bismuth monotelluride (BiTe) (P63/mmc) | RPA@r2SCAN | relative energy (rocksalt phase = 0): 23.72 meV atom⁻¹